Simulation summary

Al₂Cu₂Hg₄Se₅Te₃ in Pm, #6 | DFT-PBEsol | mixing energy relative to CuHg₂AlTe₄ and CuHg₂AlSe₄ in the Pmn21 structure: 20.09 meV atom⁻¹